DFT results

rev-vdW-DF2 predicts that Ti3VS3Se5 (P3m1) (+3% uniaxial strain along [1-100], other dimensions held) has a net spin moment of 0.06 Bohr magnetons per atom.
TASK gives Rb2MnBr4 (I4/mmm) (remark: not the ground state) a net spin moment of 0.71 Bohr magnetons per atom.
DFT (PBEsol) gives Hf4V5 (I4/mmm) a net spin moment of 0.05 Bohr magnetons per atom.
HSE06 hybrid DFT predicts that NpSn3 (Pm-3m) (+4.5% biaxial strain in the (001) plane) has a net spin moment of 0.00 Bohr magnetons per atom.